First-principles data

- BaAg2Cd2 (I4/mmm): DFT-PBE atomic volume 27.8 A^3/atom
- Ta3NiSe (P4/nmm): r2SCAN+rVV10 atomic volume 17.1 A^3/atom
- Mg2NbN3 (Cc): DFT-r2SCAN atomic volume 10.5 A^3/atom
- orthorhombic EuNiO3 perovskite: DFT-PBE atomic volume 11.0 A^3/atom
- SrPt (Pnma): DFT-r2SCAN atomic volume 26.4 A^3/atom
- Li3Co5O8 (R-3m): r2SCAN+U atomic volume 8.8 A^3/atom
- Tc3Fe (P63/mmc): DFT-r2SCAN atomic volume 13.5 A^3/atom
- Hg3AsSeI (P3): r2SCAN+rVV10 atomic volume 30.6 A^3/atom